Calculated properties

Crystal; Space group; System; Theory; Remark; Result
(C2H6)(CH4)(HCl)2(PBrF2); P-1; (2-10) surface; r²SCAN+rVV10; perhaps lowered by a distortion; surface energy 0.09 J/m2
NaNb2CS2; No. 194; -; DFT-PBEsol; -; "shear modulus 60 GPa; Young's modulus 153 GPa"
In3TaO6; No. 149; -; DFT-r2SCAN; -; bulk modulus 100 GPa
α-Zn3P2; No. 137; temperature: 300; Boltzmann equation in PET-MAD, on a structure that the potential relaxed and DFT didn't; -; "mean lattice thermal conductivity at 300 K by the Boltzmann equation in a learned potential 0.76 W/(m K); lattice thermal conductivity in its best direction at 300 K by the Boltzmann equation in a learned potential 0.83 W/(m K); lattice thermal conductivity in its worst direction at 300 K by the Boltzmann equation in a learned potential 0.61 W/(m K); ratio of the best direction's lattice thermal conductivity to the worst's at 300 K by the Boltzmann equation in a learned potential 1.35; mean lattice thermal conductivity with one isotope of each element at 300 K by the Boltzmann equation in a learned potential 0.76 W/(m K); mean width of the phonons, as a share of their frequency, at 300 K by the Boltzmann equation in a learned potential 7.36 %"